intermediate in the aqueous oxidation of the Si-H bond of SiH2(GeH3)-H (a cluster model of SiGe) by H2O2 with NH3, 3 further explicit waters, etchant at 1 mol/L, its parts already together, multistep oxidation; at this point: adduct by ωB97M-V/SMD//B3LYP-D4 -> Si-H Wiberg bond order (bond to the leaving group) 0.92, intrinsic atomic orbital charge on the central Si 0.55 e, intrinsic atomic orbital charge on the leaving H -0.18 e, Si-O Wiberg bond order (new bond) 0.30